DFT results

1. tetragonal Na₂HgO₂ [I4/mmm, tetragonal]: r²SCAN+rVV10 net magnetization 0.0 μB/atom
2. monoclinic CoNi₂Bi₂S₂ [C2/m, monoclinic]: r2SCAN heat of formation -0.3 eV per atom
3. triclinic CsSnS₃ [P1̄, triclinic]: derived from HSE06, and from the study of self-trapping (r²SCAN+rVV10, with the carrier's self-interaction removed), with any spin-orbit correction theoretical energy gap, corrected for any spin-orbit coupling, minus the depth of the self-trapped hole (STH) state measured from the VBM 1.69 eV
4. tetragonal Nb₅Si₃ [I4/mcm, tetragonal]: r2SCAN minimum anti-site pair energy 3.67 eV
5. TiCu3Al2 [P-3m1]: r2SCAN crystallographic density Dx 6.04 g/cm3, decomposition energy (negative if stable) 55 meV/atom, cohesive energy Ec 4.19 eV per atom, density of states at the Fermi level 0.57 per eV per atom
6. ZnSe2 [P-421m]: HSE06 theoretical direct band gap 2.74 eV, theoretical SOC-corrected band gap 2.26 eV, crystallographic density Dx 4.31 g/cm3, decomposition energy (negative if stable) 88 meV/atom
7. (1 1 1)-oriented tetragonal ZrPt₆Sn surface [P4/mmm, tetragonal]: r²SCAN+rVV10 work function Φ 4.9 eV
8. orthorhombic LiPt₂Ge [Cmcm, orthorhombic]: r2SCAN bulk modulus B 139 GPa
9. (1 0 1)-oriented monoclinic Fe₅CoGe₆ surface [P2/m, monoclinic]: r2SCAN surface energy σ 1.3 J/m²
10. tetragonal Zr₄ON [I4₁md, tetragonal]: r2SCAN crystallographic density Dx 6.81 g/cm3, decomposition energy (negative if stable) 20 meV/atom, cohesive energy Ec 6.73 eV per atom, density of states at the Fermi level 0.40 per eV per atom
11. Ag2InGaTe2Se2 [C2]: a fit to the RPA's screening (on r²SCAN's bands) screening wavenumber 1.17 Å⁻¹
12. monoclinic Sr₃Ir₂O₇ [P2/c, monoclinic]: r2SCAN heat of formation -2.0 eV per atom